Computed values

We ran HSE06 on the (001) surface of YAgSe2 in P212121 (6.8 Å film) and found that its calculated smallest direct gap is 3.353 eV.
When a (10-10) slab of MgPb₂S₂Se in P-3m1 (14.0 Å film) is calculated with LDA, the calculated smallest direct gap is 0.972 eV.
When a (11-20) slab of O₆SbTeTl in P312 (5.3 Å film) is calculated with HSE06, the calculated smallest direct gap is 3.903 eV.
We ran HSE06 on a (010) slab of cesium lead tin telluride (Cs₂PbSn₂Te₄) in C2/m (6.6 Å film) and found that its calculated smallest direct gap is 1.552 eV.